Crystal & Case & Functional & Remark & Result \\
\hline
mono-H-terminated Si(100)-(2×1) (one H bonded to each dimer atom) & etch step (*O)2(*SiH)SiH + HCl(g) → (*O)2SiHCl + *SiH2 (HCl breaking the Si-Si dimer bond; O inserted in two of its back bonds), surface unit cell of 1.18 nm² & rev-vdW-DF2//r2SCAN+rVV10 & r2SCAN+rVV10 missed its lab check on barriers & activation energy from the adsorbed state 1.12 eV; ΔE_TS (relative to the separated reactants) 1.00 eV; reverse activation energy 2.43 eV; overall barrier (largest rise from any state to a later one) 1.12 eV \\
β-Si3N4(0001) with surface group densities of 6.0 nm⁻² for NH2 and 6.0 nm⁻² for NH & etch step (*N)2(*NH)SiF + NH3(g) → (*N)2SiF(NH2)···*NH2 (NH3 adding across the Si-N back bond (to *NH)), 1.50 nm² supercell & HSE06-D3(BJ)//r2SCAN+rVV10 with a CCSD(T) cluster correction & r2SCAN+rVV10 missed its lab check on barriers; a higher saddle may lie on the way & activation energy from the adsorbed state 2.49 eV; ΔE_TS vs. isolated reactants 2.17 eV; reverse activation energy 0.78 eV \\
strained Si0.75Ge0.25(001)-(2×1):H, lattice-matched in plane to Si (strain −1.0%) & reaction H* + H* → H2(g) (recombinative desorption) at the two atoms of one dimer (Si-H and Ge-H), surface cell area 2.36 nm² & ωB97M-V//r2SCAN+rVV10 with a CCSD(T) cluster correction & r2SCAN+rVV10 missed its lab check on barriers; a higher saddle may lie on the way; one random arrangement of the alloy; other bonds change too; the surface rearranged as it relaxed & E_a 2.53 eV; reverse barrier height with respect to the products in their adsorbed state 0.71 eV \\
α-cristobalite SiO2(101) at a single-silanol coverage of 4.9 groups/nm² & etch step (*O)GeF3 + H2O(g) → *OH + GeF3(OH)(g) (H2O breaking the last Ge-O back bond; once the site has reacted with 2 HF; Ge in place of the reacting Si atom; the site also has a dative bond to *OH), 1.63 nm² supercell & r2SCAN+rVV10 & this method missed its lab check on barriers & activation energy from the adsorbed state 1.08 eV; ΔE_TS vs. isolated reactants 0.08 eV; energy barrier for the back reaction from the adsorbed product complex 0.71 eV; overall activation barrier including desorption (largest uphill energy difference from any state to a later one) 1.29 eV \\
4H-SiC(11-20), otherwise H-terminated & reaction PH3(g) → PH2* + H* (dissociative adsorption; PH2 goes to the Si atom and H to the C atom) at two bonded surface atoms (bare Si and bare C), surface cell area 1.07 nm² & RPBE//r2SCAN+rVV10 & r2SCAN+rVV10 missed its lab check on barriers & activation energy from the adsorbed state 0.55 eV; energy of the transition state above the separated reactants 0.32 eV; reverse activation energy 2.58 eV \\
Si(001)-2x1:H & reaction PH3(g) + H* → PH2* + H2(g) (exchange with a surface group; the two bonds swap partners) at a surface Ge atom next to Ge, surface cell area 2.36 nm² & r2SCAN+rVV10 & not checked against measurements & activation energy from the adsorbed state 2.11 eV; energy of the transition state above the separated reactants 1.92 eV; reverse barrier height with respect to the products in their adsorbed state 2.25 eV; overall barrier height, largest energy difference between any state and a later, higher one, counting desorption 2.11 eV \\
pristine TiN(100) & reaction Ru(dmbd)(CO)3 → Ru(CO)3* + dmbd* (Ru(dmbd)(CO)3 = tricarbonyl(2,3-dimethylbutadiene)ruthenium) at a full inhibitor layer of butanethiol (bound by BuSH → C4H9S* + ½ H2; 5.6 per nm²), 1.78 nm² surface unit cell & r2SCAN+rVV10 & not checked against measurements; from a constrained structure, not a true saddle; its electronic state is in doubt; the inhibitors move aside, over an unknown barrier; the reference layer relaxed to a lower form & activation barrier from the adsorbed state 6.38 eV \\
clean (110) facet of W & reaction SiMe2Cl2 → SiC2H6* + Cl* + Cl* (SiMe2Cl2 = dichlorodimethylsilane), 1.13 nm² surface unit cell & optB88-vdW//r2SCAN+rVV10 & r2SCAN+rVV10 missed its lab check on barriers & activation barrier from the adsorbed state 0.43 eV; saddle-point energy relative to the isolated reactants -0.29 eV \\
a-TiO2 with a surface OH coverage of 4.1 per nm² & reaction aniline → aniline* (which only swaps a proton with the surface), 1.46 nm² surface unit cell & ωB97M-V//r2SCAN+rVV10 & r2SCAN+rVV10 missed its lab check on barriers; one patch of a glass that a learned potential made; the saddle may be that of another motion; the step only swaps a proton, and leaves the molecule whole & activation barrier from the adsorbed state 1.32 eV; saddle-point energy relative to the isolated reactants -0.05 eV \\
monoclinic HfO2(-111) ALD starting surface with 2.3 terminal hydroxyls and 2.3 bridging hydroxyls (OH) per nm² & reaction O-H* + Sn(NMe2)4 → O-Sn(NMe2)3* + HNMe2 (first ligand exchange), surface cell area 1.31 nm² & r2SCAN+rVV10 & this method missed its lab check on barriers & activation energy from the adsorbed state 0.06 eV; energy of the transition state above the separated reactants -2.33 eV; reverse barrier height with respect to the products in their adsorbed state 0.84 eV; overall barrier height, largest energy difference between any state and a later, higher one, counting desorption 0.65 eV \\
hydroxylated α-Al2O3(0001) surface (15.3 bridging OH nm⁻²) & reaction O-AlMe2* + O3 → O-AlMe(CH2-OOOH)* (oxidant's insertion; following O-H* + AlMe3 → O-AlMe2* + CH4; the grafted Al is bonded to one O and one OH of the surface), surface cell area 1.37 nm² & RPBE//r2SCAN+rVV10 & not checked against measurements; a higher saddle may lie on the way; an electron probably moves on adsorption; its electronic state is in doubt; one determinant describes ozone poorly; the surface has already gained unpaired spins & activation energy from the adsorbed state 0.84 eV; overall energy barrier (largest rise from any state to a later one) 0.86 eV \\
Mo(110) with 3.6×10¹⁴ cm⁻² F adsorbed on the terrace & etch step *MoF2 + *F → MoF3(g) (the Mo is an adatom, and takes F from the terrace), surface unit cell of 1.12 nm² & RPBE//r2SCAN+rVV10 & not checked against measurements & E_a 0.83 eV \\